DFT results

formula  space group  case  method  remark  result
Al₃Ga₃In₂As₈  P3m1, no. 156  ordered P3m1 structure with 20% unlike-atom pairs  r²SCAN  -  calculated band gap 0.74 eV
Ag₃RuMg₄  P4/mmm, no. 123  -  SCAN  -  calculated band gap 0.00 eV
Hg₂Mg₂SSe₃  P3m1, no. 156  -  MACE-MPA-0 (machine-learned potential)  -  lowest optical phonon at the zone centre (negative if imaginary) 21.40 cm⁻¹
Ti₄K₂O₉  C2/m, no. 12  +1.2% strain applied along the [010] axis  SevenNet-l3i5 (machine-learned potential)  -  volume 13.9 Å³/atom
FeTe3  P21/m  -  MS1  doubtful: it includes the strain energy of another functional's geometry  energy of formation 0.03 eV/atom
Sn2ZrSeTe5  P3m1  -  r2SCAN+D3(BJ)  doubtful  lattice constant c 19.92 Å
MgCaPF  P4/nmm, no. 129  -  SCAN+rVV10  doubtful  hole mass (harmonic mean over directions) 0.682 m_e
paraelectric NbLiO₃  -  -  mBEEF  -  hole mass (harmonic mean over directions) 1.828 m_e